| Compound | Case | Method | Remark | Segregation energy E_seg, referenced to the lowest-energy site in bulk Ru (negative means segregation is favorable) [eV] |
|---|---|---|---|---|
| interstitial O at the asymmetric 53° grain boundary (12 -10 -2 3)/(-4 -6 10 13) in hcp Ru | MLIP stability rank 47/161 (rank 1 most stable), solute coverage 0.77 atoms/nm² | GGA-PBEsol | not checked against measurements | -1.34 |